Calculated properties

RhPtGe (space group F-43m, no. 216), (110)-oriented surface, film thickness 4.1 Å
functional: HSE06
density of states N(E) averaged over approximately E_F ± 0.2 eV: 0.607 states/eV per atom

Sc3CoCu2 (space group P4/mmm, no. 123)
functional: r2SCAN+rVV10
density of states N(E) averaged over approximately E_F ± 0.2 eV: 0.616 states/eV per atom
spin polarization ratio near the Fermi energy: 11.30 %
maximum site-projected spin moment: 1.272 Bohr magnetons

Fe5Co3PtNi (space group P4mm)
functional: PBEsol
density of states N(E) averaged over approximately E_F ± 0.2 eV: 0.947 states/eV per atom
spin polarization ratio near the Fermi energy: -65.47 %
shear modulus (VRH average): 78.33 GPa
Young's modulus (Voigt–Reuss–Hill average): 209.9 GPa
elastic constant C11: 298.2 GPa
elastic constant C12: 143.8 GPa

CrRu3 (space group Pmmn), (001) surface, 13.8 Å film
functional: HSE06
density of states N(E) averaged over approximately E_F ± 0.2 eV: 0.681 states/eV per atom

full-Heusler TiMn2Al, (110)-oriented surface, film thickness 4.2 Å
functional: r2SCAN
remark: doubtful
density of states N(E) averaged over approximately E_F ± 0.2 eV: 0.866 states/eV per atom
spin polarization ratio near the Fermi energy: -60.05 %
maximum site-projected spin moment: 3.404 Bohr magnetons

Sc2W2C3 (space group C2/m), (001) surface, 15.5 Å film
functional: r2SCAN
density of states N(E) averaged over approximately E_F ± 0.2 eV: 0.471 states/eV per atom

EuRhSi3 (space group I4mm)
functional: PBEsol
density of states N(E) averaged over approximately E_F ± 0.2 eV: 0.881 states/eV per atom
spin polarization ratio near the Fermi energy: 67.58 %
maximum site-projected spin moment: 6.613 Bohr magnetons

MnPtGe (space group P-6m2, no. 187), (11-20)-oriented surface, film thickness 10.6 Å
functional: r2SCAN
density of states N(E) averaged over approximately E_F ± 0.2 eV: 0.405 states/eV per atom
spin polarization ratio near the Fermi energy: -19.12 %
maximum site-projected spin moment: 4.103 Bohr magnetons

Ni5Zn2As (space group I4/mmm, no. 139), (100)-oriented surface, film thickness 9.0 Å
functional: HSE06
density of states N(E) averaged over approximately E_F ± 0.2 eV: 0.414 states/eV per atom

MgNiIn (space group Pnma, no. 62), (100)-oriented surface, film thickness 8.5 Å
functional: r2SCAN
density of states N(E) averaged over approximately E_F ± 0.2 eV: 0.712 states/eV per atom

TiV2, (10-10)-oriented film, approximately 13 Å thick, with Ta on the outermost V sites
functional: HSE06
density of states N(E) averaged over approximately E_F ± 0.2 eV: 1.081 states/eV per atom

Ir4Rh4Ni, (110)-oriented film, ~11 Å thick, indexed on the ordered crystal's axes, outermost Ir replaced by Pt
functional: r2SCAN
density of states N(E) averaged over approximately E_F ± 0.2 eV: 1.280 states/eV per atom

SrCa3Zn2 (space group P4mm, no. 99), (110)-oriented surface, film thickness 5.3 Å
functional: optPBE-vdW
remark: doubtful
density of states N(E) averaged over approximately E_F ± 0.2 eV: 1.167 states/eV per atom

TaWS3Se (space group Pm, no. 6), free-standing 2D crystal, number of layers: 2
functional: r2SCAN+D3(BJ)
density of states N(E) averaged over approximately E_F ± 0.2 eV: 0.351 states/eV per atom

Au9Sn (space group C2/m, no. 12), (100)-oriented surface, film thickness 18.6 Å
functional: HSE06
density of states N(E) averaged over approximately E_F ± 0.2 eV: 0.244 states/eV per atom

CaMg2Cu4 (space group I4/mcm, no. 140), (101)-oriented surface, film thickness 11.1 Å
functional: EV93
density of states N(E) averaged over approximately E_F ± 0.2 eV: 0.420 states/eV per atom

Si4C3Sn (space group R3m), (11-20) surface, 6.6 Å film
functional: PBEsol
density of states N(E) averaged over approximately E_F ± 0.2 eV: 0.199 states/eV per atom

Sr3Cu4Al2 (space group C2/m, no. 12)
functional: SG4
density of states N(E) averaged over approximately E_F ± 0.2 eV: 0.543 states/eV per atom

ZrMnGe (space group Pnma, no. 62), (010)-oriented surface, film thickness 3.7 Å
functional: SCAN+rVV10
density of states N(E) averaged over approximately E_F ± 0.2 eV: 0.629 states/eV per atom
spin polarization ratio near the Fermi energy: -43.99 %
maximum site-projected spin moment: 3.762 Bohr magnetons

TiNi2Si6 (space group P-3m1, no. 164), (10-10)-oriented surface, film thickness 9.6 Å
functional: vdW-DF
density of states N(E) averaged over approximately E_F ± 0.2 eV: 0.408 states/eV per atom

Co2Pt2NiAl (space group C2/m, no. 12), (010)-oriented surface, film thickness 5.5 Å
functional: PBEsol
density of states N(E) averaged over approximately E_F ± 0.2 eV: 1.159 states/eV per atom
spin polarization ratio near the Fermi energy: -60.96 %
maximum site-projected spin moment: 1.788 Bohr magnetons

CaLa2Pt2 (space group P4/mbm, no. 127), (100)-oriented surface, film thickness 4.0 Å
functional: r2SCAN+SOC
density of states N(E) averaged over approximately E_F ± 0.2 eV: 1.033 states/eV per atom

Rh3In (space group Pmmn, no. 59), (100)-oriented surface, film thickness 6.8 Å
functional: r2SCAN+SOC
density of states N(E) averaged over approximately E_F ± 0.2 eV: 1.223 states/eV per atom

AuCu2In4 (space group C2/m, no. 12), (100)-oriented surface, film thickness 3.6 Å
functional: r2SCAN+SOC
density of states N(E) averaged over approximately E_F ± 0.2 eV: 0.533 states/eV per atom